DFT results

compound  space group  system  method  remark  result
Mg2ZnCl6  -  S incorporated on the Cl sublattice (SCl) (next to 1 Mg and 2 Zn) in a sheet, on 1 of 18 sublattice sites  LDA  doubtful  valence band maximum below the vacuum level 7.47 eV
rhombohedral AgLiTcCl6  No. 146  Ni incorporated on the Li sublattice (NiLi), on 1 of 4 sublattice sites  r2SCAN  doubtful: the cells may be in different spin or electronic states, so their differences needn't come from the stated change  density of states within about 0.4 eV of the Fermi energy 0.144 states/eV per atom; spin polarization around the Fermi energy -49.00 %; total spin magnetic moment of the cell 3.024 Bohr magnetons; largest local magnetic moment (spin contribution) 1.977 Bohr magnetons
orthorhombic Ti2TaNbAl12  No. 47  neutral Al vacancy (VAl) (site 6 of 6), 32-atom host supercell  r2SCAN  -  avg. 1NN radial relaxation around the defect (+ outward, − inward) -0.036 Å; maximum displacement of a host atom from its unrelaxed position 0.076 Å
hexagonal SiGeO4  No. 186  -  PBEsol  -  E_form -2.10 eV/atom
MoP2  C2/m  (100) surface, 14.7 Å film  PBE  doubtful: it includes the strain energy of another functional's geometry  specific surface energy 1.45 J/m2
ThRhSi3  I4mm  neutral Si-on-Rh antisite, 25-atom cell, from the pure elements  r2SCAN+SOC  doubtful: it includes the strain energy of another functional's geometry  E_form 4.27 eV
monoclinic GeSiN2O(100) surface  No. 4  9.6 Å thick layer  r2SCAN  -  valence band maximum below the vacuum level 7.03 eV
rhombohedral BiAs  No. 160  -  PET-OMat-S (machine-learned potential)  -  volume per atom 28.9 Å³ per atom
CaMg2I6  -  freestanding sheet  PBEsol  -  valence band maximum below the vacuum level 6.43 eV
3C-SiC  F-43m  (110) surface, 12.4 Å film, hydrogen-capped  PET-OMat-S+D3(BJ) (machine-learned potential)  -  surface energy γ relative to the bulk crystal and gas-phase H2 0.113 J/m2
cubic double perovskite Ba2YNbO6  -  neutral antisite Y on the Ba sublattice (YBa), 30-atom simulation cell, with respect to the elemental phases  PBEsol  doubtful: it includes the strain energy of another functional's geometry  E_form 2.26 eV
orthorhombic MgCdZn2O4  No. 38  -  r2SCAN0  doubtful: it includes the strain energy of another functional's geometry  MgZnO2–CdZnO2 mixing energy (Cmmm endmembers as reference) 20.27 meV atom⁻¹
MoGeSi  I4mm  -  PBEsol  -  density of states within about 0.2 eV of the Fermi energy 0.125 states/eV per atom; arithmetic mean of the Voigt and Reuss shear moduli 167.6 GPa; Young's modulus (Voigt–Reuss–Hill average) 392.5 GPa; c11 378.1 GPa; c12 113.8 GPa; c13 93.66 GPa
L11 NiCu  R-3m  (10-10) surface, 3.6 Å film  PBEsol  -  electron work function 4.93 eV
WMo2ReS8  Pmm2  P substituting for S (next to 1 Mo and 2 W), 12.5% P  PBE+D3(BJ)  -  density of states within about 0.4 eV of the Fermi energy 0.351 states/eV per atom
monoclinic HfZrSe2Te2  No. 10  -  r2SCAN+D3(BJ)  -  average interlayer distance d 6.572 Å